Simulation summary

According to HSE06+D3, Ag2MnTeO6 [P-31c] has a theoretical least direct gap of 2.36 eV, a theoretical band gap with spin-orbit coupling of 2.33 eV, a density of 6.59 g/cm³ and an energy above competing phases of -30 meV/atom. At the derived from HSE06, and from the study of doping limits (r2SCAN+rVV10, against HSE06's band edges) level, cadmium aluminum telluride (Cd2Al6Te11) [P1] shows a span between the two doping limits of 0.93 eV. According to r2SCAN+U, strontium magnesium vanadium oxide (Sr8MgV3O16) [C2/m] has a density of 5.07 g/cm³ and an energy above competing phases of 39 meV/atom. According to r2SCAN, cesium barium rhenium oxide (CsBa2ReO6) [P21/c] has a density of 6.29 g/cm³, an energy above competing phases of 40 meV/atom and a cohesive energy of 5.34 eV/atom.